GGA-PBEsol predicts that GaTaO4 (space group I4_1md, #109) has a volume per atom of 10.9 A^3/atom. GGA-PBEsol predicts that Ca2STe (space group R3m, #160) has a volume per atom of 26.9 A^3/atom. SevenNet-l3i5 (machine-learned potential) predicts that B4N2PAs (space group R3m, #160) (uniaxial [11-20] strain of +0.8%) has a volume per atom of 8.7 A^3/atom. HISS predicts that Ta2Si (space group I4/mcm, #140) has a volume per atom of 15.9 A^3/atom. r²SCAN gives Sc3SbSe2 (space group Immm, #71) (under 0.5 GPa) a volume per atom of 22.0 A^3/atom. SevenNet-0 (machine-learned potential) gives Sc4GaN5 (space group Immm, #71) a volume per atom of 11.1 A^3/atom. GGA-PBEsol gives TiTa3Nb2C6 (space group P3m1) a volume per atom of 10.8 A^3/atom. GGA-PBEsol gives In2AlAs2Sb (space group P3m1, #156) a volume per atom of 28.4 A^3/atom. PET-OMAD-S (machine-learned potential) predicts that CaInN (space group P4/nmm, #129) has a volume per atom of 17.9 A^3/atom. r2SCAN+rVV10 predicts that Cr2Co (space group Fd-3m, #227) (under biaxial strain of -0.5% in the (111) plane) has a volume per atom of 11.1 A^3/atom. rev-vdW-DF2 predicts that Cu2ZnZrS2Te2 (space group Fmm2, #42) (under 4 GPa) has a volume per atom of 21.8 A^3/atom. r²SCAN predicts that RhCuAl2 (space group P4/mmm) has a volume per atom of 13.1 A^3/atom. PET-OMAD-S (machine-learned potential) predicts that Au3In4 (space group Cmmm) (remark: doubtful: it relaxed to a cell whose proportions differ from the given one's by over 8%) has a volume per atom of 22.3 A^3/atom. MS2 predicts that Ta3W2Mo (space group P3m1, #156) has a volume per atom of 16.4 A^3/atom. GGA-PBEsol gives NaLa2TaS4O2 (space group P1, #1) a volume per atom of 20.9 A^3/atom. PET-OMAD-S+D3(BJ) (machine-learned potential) gives Ag2InGaSe2Te2 (space group C2, #5) (under biaxial strain of +2% in the (001) plane) a volume per atom of 28.0 A^3/atom.